DFT results

| crystal | space group | case | theory | remark | result |
|---|---|---|---|---|---|
| AgLa5Mg4 | P4/mmm, No. 123 | substitutional In impurity at the Ag site (In_Ag), site fraction 1/4 | r2SCAN meta-GGA | - | lattice parameter a 3.978 Å; lattice parameter c 19.55 Å; average distance from the impurity site to the 8 nearest atoms 3.394 Å; per-atom volume change ΔV/V_0 0.786 % |
| CuMg3Y2 | R-3m, No. 166 | substitutional Ca impurity at the Y site (Ca_Y), site fraction 1/8 | HSE06 hybrid DFT | - | ΔE_sub 0.17 eV |
| Au2Ba | I4_1/amd, No. 141 | (100) surface, thickness t = 8.9 Å | HSE06 hybrid DFT | - | calculated band gap E_g 0.00 eV |
| ZrNi5Al4 | P4/mmm | neutral Zr vacancy, 40-atom cell | DFT-LDA | - | DOS within ~0.4 eV of E_F 0.519 states/eV per atom |
| V2MnPd8 | C2/m | - | r2SCAN meta-GGA | - | formation energy from the elements -0.29 eV per atom |
| Au4Cu5 | I4/mmm | Pt substituting for Cu (next to 6 Au and 6 Cu), 1 in 15 | r2SCAN meta-GGA | doubtful: it includes the strain energy of another functional's geometry | ΔE_sub -0.13 eV |
| cubic Al3Ti | - | substitutional Au impurity at the Al site (Au_Al), site fraction 1/24 | r2SCAN+D3(BJ)-ATM | - | DOS within ~0.4 eV of E_F 0.477 states/eV per atom |
| NiO5Se2 | C2/c, No. 15 | neutral O vacancy (V_O) (site 2 of 3), supercell size: 32 atoms | HSE06 hybrid DFT | - | average outward displacement of the defect's nearest neighbors -0.633 Å; largest displacement of a host atom 0.748 Å |
| AuLa | - | (001) slab, ≈9 Å thick, Au → Ag substitution at the outermost Au sites | v2-sregTM | - | DOS within ~0.2 eV of E_F 1.113 states/eV per atom |
| Hf2GaN | R-3m | (11-20) surface, 6.4 Å film | HSE06 hybrid DFT | doubtful: it includes the strain energy of another functional's geometry | surface formation energy 2.02 J/m2 |
| AlAu3Pd4 | Fmmm, No. 69 | - | PET-OMat-S (machine-learned potential) | - | average volume per atom 16.1 A^3/atom |
| Al8Ni6Zn | R-3, No. 148 | substitutional Cd impurity at the Al site (Cd_Al) (11-fold site), site fraction 1/16 | r2SCAN meta-GGA | - | lattice parameter a 6.956 Å; lattice parameter c 14.73 Å; average distance from the impurity site to the 11 nearest atoms 2.732 Å; per-atom volume change ΔV/V_0 1.463 % |